CdAs (Pbca) by GGA-PBE => cell volume per atom 24.8 A^3/atom
W2GeSiO8 (P-4m2) by GGA-PBEsol (remark: doubtful) => density of electronic states g(E) within roughly 0.4 eV on either side of the Fermi level 0.458 states/eV per atom
SnGeTe2, sheet, +1% biaxial strain in its plane by HSE06 => calculated band gap Eg 1.11 eV
Al3PAs2 (Cmc2_1) by PET-MAD-S 1.6 (machine-learned potential) => cell volume per atom 22.1 A^3/atom